DFT results

With MACE-MPA-0 (machine-learned potential), we obtain for Zr2Ni2Sn (Cmmm) (remark: without LO-TO splitting) a highest zone-center phonon frequency of 230 cm-1.
With rVV10, we obtain for Mo3S4SeTe (Cm) (at 4 GPa) a theoretical smallest direct gap of 1.177 eV.
Calculations on hexagonal ZrO (P-62m) (+0.8% uniaxial strain along [1-100]) with r²SCAN yield a density of states within about 0.2 eV of the Fermi level of 0.032 states/eV per atom, an energy relative to the unstrained cell of 0.762 meV/atom and a uniaxial stress, positive in tension of 2.384 GPa.
With HSE, we obtain for Mg3CdO4 (P-6m2) a formation energy of -2.3 eV/atom.
Calculations on TiRu3C (Pm-3m) with r²SCAN yield a lowest optical phonon at the zone centre (negative if imaginary) of 103.7 cm⁻¹, an electron-phonon coupling constant λ of 0.242 and an electrons' mean free path at 300 K of 10.64 nm.
With HLE16, we obtain for beryllium peroxide (#205) a mean electronic relative permittivity of 3.317, a long-wavelength refractive index (mean over directions) of 1.821 and a birefringence (extraordinary less ordinary index) of 0.000.
With HSE12s, we obtain for AlCo$_{2}$Ge (#123) (on the lattice of Co2AlSi) a net magnetic moment of 0.4 μB/atom.
With DFT-LDA, we obtain for BiSnAu$_{3}$Sb (#63) a density of states within about 0.4 eV of the Fermi level of 0.448 states/eV per atom.
Calculations on BaCaNb2O6 (Fm-3m) (at 7.5 GPa) with GGA-PBEsol yield a theoretical band gap of 0.0 eV.
Calculations on CdPbMgO$_{2}$ICl (#8) with MACE-MPA-0 (machine-learned potential) yield a lowest optical phonon at the zone centre (negative if imaginary) of 56.62 cm⁻¹.
With r²SCAN, we obtain for CoTiSi (#186) a phonon-limited resistivity at 300 K of 76 μΩ cm.
Calculations on Co2NiGe2 (R3m) with PET-OMat-S (machine-learned potential) (remark: without LO-TO splitting) yield a highest zone-center phonon frequency of 273 cm-1.
With rVV10, we obtain for NbReS3Se (P3m1) an elastic constant C13 of 9.97 GPa, an elastic constant C33 of 78.97 GPa, an elastic constant C44 of 11.71 GPa, a largest spin moment on one atom of 0.309 μB and a Poisson's ratio (Hill average) of 0.310.
With HSE, we obtain for LiNaO (#65) a theoretical band gap of 3.0 eV.
Calculations on CdHgZn3S5 (Imm2) (on the lattice of CdHgZn3Se5) with GGA-PBEsol yield a theoretical band gap of 0.7 eV.
With HSE, we obtain for IrCu$_{3}$ (#139) an elastic Debye temperature of 303.1 K.